Simulation summary

Within r²SCAN, the gallium protactinium selenide GaPaSe4 (P4/nbm) is found to have a high-frequency dielectric constant ε_∞ (r2SCAN) of 10.37.
Within r²SCAN, CuPF6 (R-3) is found to have a high-frequency dielectric constant ε_∞ (r2SCAN) of 2.24.
Ba12S28TiZn12Zr (I4/m) was studied in r²SCAN, where its high-frequency dielectric constant ε_∞ (r2SCAN) equals 5.65.
Ge2SiSn (I-42d) was studied in r²SCAN, where its high-frequency dielectric constant ε_∞ (r2SCAN) equals 16.19.
tungsten(VI) oxide (WO3) (Amm2) was studied in r²SCAN, where its high-frequency dielectric constant ε_∞ (r2SCAN) equals 5.19. Measurements on WO3 (P21/c) find an electronic permittivity of 5 (300 K).
Within r²SCAN, Al3Cd2Cu3Se2Te8Zn2 (P1) is found to have a high-frequency dielectric constant ε_∞ (r2SCAN) of 8.00.
the barium copper telluride BaCu2Te2 (Pnma) was studied in r²SCAN, where its high-frequency dielectric constant ε_∞ (r2SCAN) equals 10.45.
Within r²SCAN, two-layer pseudowollastonite (CaSiO3) (C2/c) is found to have a high-frequency dielectric constant ε_∞ (r2SCAN) of 2.72.
SrAl2ThO6 (I4/mmm) was studied in r²SCAN, where its high-frequency dielectric constant ε_∞ (r2SCAN) equals 4.06.
BaNbO6SrZr (R-3) was studied in r²SCAN, where its high-frequency dielectric constant ε_∞ (r2SCAN) equals 5.03.
Within r²SCAN, Mo2O11Sb2 (R32) is found to have a high-frequency dielectric constant ε_∞ (r2SCAN) of 3.69.
Within r²SCAN, the yttrium indium sulfide YInS2 (R-3m) is found to have a high-frequency dielectric constant ε_∞ (r2SCAN) of 7.47.
Within r²SCAN, the barium calcium molybdenum oxide Ba2CaMoO6 (I4/m) is found to have a high-frequency dielectric constant ε_∞ (r2SCAN) of 4.44.
Within r²SCAN, Si6C6H7 (Cm) is found to have a high-frequency dielectric constant ε_∞ (r2SCAN) of 3.93.
Within r²SCAN, Ga2SSe3Tl2 (Aea2) is found to have a high-frequency dielectric constant ε_∞ (r2SCAN) of 7.52.
the zinc aluminum molybdenum oxide ZnAlMoO4 (P-4m2) was studied in r²SCAN, where its high-frequency dielectric constant ε_∞ (r2SCAN) equals 4.86.
Ac2H4KN4Na (Cm) was studied in r²SCAN, where its high-frequency dielectric constant ε_∞ (r2SCAN) equals 4.33.
Within r²SCAN, the gallium aluminum antimonide GaAl3Sb4 (P-43m) is found to have a high-frequency dielectric constant ε_∞ (r2SCAN) of 11.19.
As5GaGeSiZn2 (C2221) was studied in r²SCAN, where its high-frequency dielectric constant ε_∞ (r2SCAN) equals 11.93.
Cs2GeSe3 (C2/m) was studied in r²SCAN, where its high-frequency dielectric constant ε_∞ (r2SCAN) equals 3.80.
Within r²SCAN, As2Ir4Si3Te3 (P-1) is found to have a high-frequency dielectric constant ε_∞ (r2SCAN) of 17.28.
the lithium aluminum tungsten nitride LiAlW2N4 (Pnnm) was studied in r²SCAN, where its high-frequency dielectric constant ε_∞ (r2SCAN) equals 10.27.
Within r²SCAN, CuS3Sb (R-3) is found to have a high-frequency dielectric constant ε_∞ (r2SCAN) of 11.86.
GeO32Ti12W2 (Fmmm) was studied in r²SCAN, where its high-frequency dielectric constant ε_∞ (r2SCAN) equals 6.33.
Ca2HfTiO6 (P21/c) was studied in r²SCAN, where its high-frequency dielectric constant ε_∞ (r2SCAN) equals 4.76.
AgAsSr2Te (P63/mmc) was studied in r²SCAN, where its high-frequency dielectric constant ε_∞ (r2SCAN) equals 9.04.
Within r²SCAN, GeInN3Zn (P21) is found to have a high-frequency dielectric constant ε_∞ (r2SCAN) of 6.26.
Cl4SSc4Se3 (P21/m) was studied in r²SCAN, where its high-frequency dielectric constant ε_∞ (r2SCAN) equals 5.36.
the magnesium zinc sulfide MgZnS2 (I-42d) was studied in r²SCAN, where its high-frequency dielectric constant ε_∞ (r2SCAN) equals 4.50.
B7F2N5O2 (P21) was studied in r²SCAN, where its high-frequency dielectric constant ε_∞ (r2SCAN) equals 2.87.
Within r²SCAN, Rb2MgZn2Si2H10 (C2/c) is found to have a high-frequency dielectric constant ε_∞ (r2SCAN) of 3.69.
Within r²SCAN, K2Ba3Hf2O5ClF5 (P4/nmm) is found to have a high-frequency dielectric constant ε_∞ (r2SCAN) of 3.00.